monoclinic Na₂NiInO₄ in P2/m, No. 10 by r2SCAN+U => formation energy from the elements -1.59 eV atom⁻¹